Formula  Symmetry  System  Theory  Result  observed
Ba2Be2HfO6  R-3m  -  hybrid DFT (HSE06)  atomic volume 13 Å³/atom  -
IrTeBr  C2/m  -  hybrid DFT (HSE06)  theoretical lowest direct bandgap 1.81 eV  -
LiY2C  P-3m1  -  DFT (r2SCAN)  enthalpy of formation -0.3 eV/atom  -
Mg<sub>5</sub>Au<sub>6</sub>Sn<sub>9</sub>  R3m  -  DFT (r2SCAN)  theoretical density 8.19 g/cc; Fermi-level density of states 0.338 per eV per atom  -
LiMn<sub>2</sub>Ir<sub>4</sub>Si<sub>2</sub>  I4/mmm  -  DFT (r2SCAN)  enthalpy of formation -0.5 eV/atom  -
Zr5TaC3  P31m  -  DFT (r2SCAN)  enthalpy of formation -0.7 eV/atom  -
Ag<sub>3</sub>NbSe<sub>4</sub>  P-43m  -  DFT (PBE)  magnetic moment 0.0 μB/atom  -
Ga<sub>4</sub>SiAs<sub>2</sub>S  I-42m  -  HSE06+D3  theoretical energy gap 1.9 eV  -
LiCrO<sub>2</sub>  Fd-3m  -  r2SCAN+U  magnetic moment 0.0 μB/atom  -
Tl2BaTe2  R-3m  -  r2SCAN+rVV10  atomic volume 38 Å³/atom  -
MnFeVTe<sub>3</sub>  R3m  -  DFT (r2SCAN)  largest local moment 4.36 μB; saturation magnetisation μ_0M_s 0.00 T; energy advantage of parallel spin alignment over the best alternative arrangement -111 meV per magnetic atom  -
Sr<sub>2</sub>NiH<sub>5</sub>  I4mm  -  DFT (r2SCAN)  largest local moment 0.68 μB; saturation magnetisation μ_0M_s 0.00 T; energy advantage of parallel spin alignment over the best alternative arrangement -53 meV per magnetic atom  -
rutile NiF<sub>2</sub>  -  -  r2SCAN+U  bulk modulus B<sub>0</sub> 124 GPa  bulk modulus 120.7 GPa (adiabatic)
Zr<sub>3</sub>Co<sub>4</sub>Sn  I4/mmm  -  DFT (r2SCAN)  formation energy ΔE<sub>cp</sub> relative to the most competing phases 25 meV per atom; Fermi-level density of states 0.35 per eV per atom  -
Li2RhIn  F-43m  -  DFT (r2SCAN)  theoretical energy gap 0.0 eV  -
YV<sub>6</sub>Sn<sub>4</sub>  R-3m  no spin  DFT (r2SCAN)  bulk modulus B<sub>0</sub> 127 GPa  -
Li<sub>2</sub>MgTiO<sub>4</sub>  I-4m2  -  DFT (r2SCAN)  theoretical Li capacity of the first oxidation plateau 357 mAh/g; specific capacity for the first step of reduction by lithium 71 mAh/g  -
MgVHO<sub>2</sub>  P4/mmm  -  DFT (r2SCAN)  atomic volume 10 Å³/atom  -
ScMnCo4  Cmmm  -  DFT (r2SCAN)  largest local moment 3.38 μB; saturation magnetisation μ_0M_s 1.37 T; magnitude of the spin polarization at the Fermi level 56 %; energy advantage of parallel spin alignment over the best alternative arrangement 126 meV per magnetic atom  -
NaMnF3  P1  -  DFT (r2SCAN)  theoretical density 3.41 g/cc; cohesive energy per atom 4.30 eV/atom  NaMnF3 (Pnma): density 3.492 g/cm³ (X-ray density)
Rb<sub>2</sub>NaCoCl<sub>6</sub>  Fm-3m  -  DFT (PBE)  atomic volume 26 Å³/atom  -
Sr2Ac2Fe4O11  P4/mmm  -  DFT (r2SCAN)  enthalpy of formation -2.5 eV/atom  -
LaEu<sub>2</sub>NbO<sub>6</sub>  P2<sub>1</sub>/c  -  DFT (r2SCAN)  theoretical density 7.10 g/cc; formation energy ΔE<sub>cp</sub> relative to the most competing phases 37 meV per atom; cohesive energy per atom 6.46 eV/atom  -
Sc3Ni4Sb3  P3m1  -  DFT (PBE)  magnetic moment 0.0 μB/atom  -